Simulation summary

crystal, case, functional, remark, solution energy (taking up fluorite CeO2 and giving off monoclinic HfO2) [eV per Ce], magnitude of the doping-induced change in the vacuum-level step [eV]
isolated slab with 6 metal-atom layers built from bulk P42/nmc HfO2 in the (101) orientation, "indexed on a 3.6 × 3.6 × 5.2 Å cell, bare, doped with 1 Ce for Hf per 45 Å² cell, dopants in the middle layers", LDA on r2SCAN+rVV10 geometries, not checked against measurements, 0.319, 0.01